When Br substituting for Te (next to 2 Cu and 2 Zr) in Cu2ZrTe3 (space group C2/m) (1 in 12) is calculated with N12, the density of states within about 0.4 eV of the Fermi level is 0.271 states/eV per atom.
We ran HISS+SOC on an Au1 Ga1 Zr1(110) slab (space group #216) (thickness t = 13.2 Å) and found that its work function is 4.1 eV.
When a Fe1 Ga2 Ni5(100) slab (space group #139) (thickness t = 9.2 Å) is calculated with HSE06, the density of states within about 0.2 eV of the Fermi level is 0.219 states/eV per atom and the largest spin moment on one atom is 3.501 μB.
When a Dy1 Hg1(110) slab (space group #221) (thickness t = 7.8 Å) is calculated with PBEsol, the mean distance to the nearest neighbour is 3.159 Å, the distance between the film's outermost nuclei is 5.242 Å and the shortest distance between two atoms is 3.122 Å.
We ran r2SCAN on a Ba7 Bi2 Ga1 O2(001) slab (space group #139) (thickness t = 14.4 Å) and found that its theoretical band gap is 0.0 eV.
When a neutral Si vacancy in TiSiO4 (space group F-43m) (24-atom cell, from the pure elements) is calculated with WC, the formation energy is 15.8 eV.
We ran SG4 on a Cu1 Rh1 Si2 Zr1(100) slab (space group #119) (thickness t = 7.5 Å) and found that its theoretical band gap is 0.0 eV.
When Li replacing Mg (12-fold site) in Ag4 Mg8 Y1 (space group #12) (sublattice concentration 1/16) is calculated with rev-vdW-DF2, the density of states within about 0.4 eV of the Fermi level is 0.493 states/eV per atom.
When Rb2KTa2NbO9 (space group P3m1) is calculated with r2SCAN, the volume is 13 Å³/atom.
We ran HSE06+D3 on C replacing N in F5 N2 Sb1 (space group #71) (sublattice concentration 1/8) (remark: doubtful: two programs disagree under rVV10) and found that its largest spin moment on one atom is 0.536 μB.
We ran LDA on Mg3Y3Hg3Tl2In (space group Imm2) (remark: doubtful: it includes the strain energy of another functional's geometry) and found that its formation energy is -0.5 eV/atom.
We ran HSE06 on Hg3 S1 Te2 (space group #5) and found that its lattice constant a is 7.830 Å, its lattice constant b is 4.838 Å, its lattice constant c is 10.16 Å and its β of the conventional cell is 94.09 °.
We ran SevenNet-l3i5 (machine-learned potential) on Sn1 Te8 Ti4 (space group #216) and found that its volume is 29 Å³/atom.
When a (001) thin film of Hf1 In2 O5 (thickness t ≈ 11 Å (ordered-cell indices), V substitution at the outermost In sites) is calculated with r2SCAN, the largest spin moment on one atom is 1.825 μB.
We ran HSE06 on neutral antisite Sc on the Zn sublattice in Al2 Pd1 Sc4 Zn1 (space group #166) (32-atom simulation cell) and found that its density of states within about 0.4 eV of the Fermi level is 0.555 states/eV per atom.
When I replacing Te (site 2 of 3) in Mo4 S2 Se3 Te3 (space group #1) (sublattice concentration 1/6) is calculated with optB88-vdW (remark: doubtful: it includes the strain energy of another functional's geometry), the substitution energy is 0.7 eV.
We ran HSE06 on an As1 Pd1 Sr1(11-20) slab (space group #194) (thickness t = 6.4 Å) and found that its density of states within about 0.2 eV of the Fermi level is 0.498 states/eV per atom.
When ZnGeO3 (space group Ibam) is calculated with r2SCAN, the density is 4.651 g/cm³, the mean distance to the nearest neighbour is 1.792 Å, the lattice constant a is 9.467 Å, the lattice constant b is 9.820 Å, the lattice constant c is 5.715 Å and the mean distance from Ge to its 4 nearest neighbours is 1.749 Å.
When Hf2 Mo9 Ti1 (space group #71) is calculated with HSE06, the theoretical band gap is 0.0 eV.
We ran HISS on Hf1 Ta1 Te6 Zr1 (space group #8) and found that its theoretical band gap is 0.0 eV.
When an atomically thin sheet of Te6 Ti1 Zr2 (space group #12) (thickness of 2 layers) is calculated with LDA, the work function is 5.2 eV.
We ran r²SCAN+SOC on Li replacing Ti in Co7 Ge6 Ti4 (space group #229) (sublattice concentration 1/8) and found that its density of states within about 0.4 eV of the Fermi level is 0.513 states/eV per atom.
When an Au1 Hf3 Sb2 Zr3(10-10) slab (space group #189) (thickness t = 20.0 Å) is calculated with PBEsol, the work function is 4.0 eV.
We ran PBEsol on Al4 Ir1 Ni2 Pt1 (space group #8) and found that its density of states within about 0.4 eV of the Fermi level is 0.435 states/eV per atom.